DFT results

CeCs$_2$S$_2$Br$_2$ (space group I4/mmm, No. 139)
functional: r2SCAN+rVV10
volume per atom: 36.5 Å3/atom

Rh$_5$Mg$_3$Si$_2$ (space group P4/mbm, No. 127)
functional: r2SCAN meta-GGA
mean Bader atomic volume of magnesium: 5.6 Å3
mean Bader atomic volume of rhodium: 22.5 Å3
mean Bader atomic volume of silicon: 9.7 Å3

AlPd$_6$Mg (space group P4/mmm, No. 123)
functional: r2SCAN meta-GGA
G: 39.1 GPa
tensile modulus: 109 GPa
Poisson's ratio: 0.39
ρ$_{calc}$: 9.65 g/cc
bulk modulus (K): 161 GPa
universal anisotropic index: 4.3

Pd$_4$TiHf$_2$As$_4$ (space group Pm, No. 6)
functional: r2SCAN meta-GGA
density of states at the Fermi level with spin-orbit coupling: 0.12 per eV per atom

CoLi$_6$Br$_6$Cl$_2$ (space group R$\bar{3}$m, No. 166)
functional: HSE06 hybrid DFT
calculated E$_g$: 3.77 eV

Sc$_2$Ba$_2$Si$_2$O (space group I4/mmm, No. 139)
functional: r2SCAN+rVV10
nearest-neighbour Sc–O distance: 2.21 Å
nearest-neighbour Sc–Si distance: 2.89 Å
nearest-neighbour Ba–O distance: 2.94 Å

CeLi$_3$As$_2$ (space group P$\bar{3}$m1, No. 164)
functional: r2SCAN meta-GGA
highest spin moment in any atom-centred sphere: 1.02 μ_B

Ru$_8$YLa$_3$P$_8$ (space group P4/mmm, No. 123)
functional: r2SCAN meta-GGA
unscreened plasma frequency: 3.74 eV
RMS Fermi velocity: 4.45 ×10⁵ m/s
ρ·λ: 17.3 ×10⁻¹⁶ Ω m²
minimum plasma energy ħω_p: 3.66 eV
Drude plasma energy (maximum over directions): 3.90 eV
resistivity scaling figure of merit ρλ for the best axis: 15.5 ×10⁻¹⁶ Ω m²

BaGeWO$_6$ (space group P$\bar{3}$1c, No. 163)
functional: r2SCAN meta-GGA
volume per atom: 14.6 Å3/atom

Sc$_2$Cu$_2$Sr$_3$O$_5$S$_2$ (space group I4/mmm, No. 139)
functional: r2SCAN meta-GGA
in-plane (ab) electron effective mass: 0.41 m₀
effective electron mass in the c direction: 0.54 m₀

ordered ScGa$_{1.5}$Al$_{0.5}$ (space group Fmmm, No. 69)
functional: r2SCAN meta-GGA
n(Al 3p) per atom summed over filled states: 2.2
aluminum 3p band centre (filled states only, Fermi level at zero): -3.64 eV

La6Co2Ga (space group Immm)
functional: r2SCAN meta-GGA
real permittivity ε′ at 633 nm: -5.2
imaginary dielectric function ε$_2$(633 nm): 23

TcAgF$_5$ (space group C2/c, No. 15)
functional: r2SCAN meta-GGA
mean-field ordering temperature: 116 K
Weiss constant θ: -114 K
magnon bandwidth W: 20 meV
spin-wave velocity along the fastest direction: 12 km/s

ordered BaAg$_2$Sn$_{0.5}$Ge$_{1.5}$ (space group P$\bar{4}$m2, No. 115)
functional: r2SCAN meta-GGA
imaginary part of the interband dielectric function at 3 eV: 10
imaginary part of the interband dielectric function at 5 eV: 6.8

MgGa2Br2Cl6 (space group P-3)
functional: r2SCAN+rVV10
density of states effective mass for electrons: 0.68 m₀
electron effective density of states (Nc) at 300 K: 1.4e+19 cm^-3
CB1–CB2 separation: 0.42 eV
effective mass (holes): 10 m₀
hole density-of-states effective mass: 8.9 m₀
effective density of states at the valence band edge at 300 K: 6.7e+20 cm^-3

C24H32N2NiO10 (space group P-1)
functional: r2SCAN+rVV10
density of states effective mass for electrons: 4.9 m₀
electron effective density of states (Nc) at 300 K: 2.7e+20 cm^-3
gap to the next-higher conduction band in the same spin channel: 0.13 eV
energy separation to the opposite-spin conduction band minimum: 0.02 eV
effective mass (holes): 10 m₀
hole density-of-states effective mass: 6.6 m₀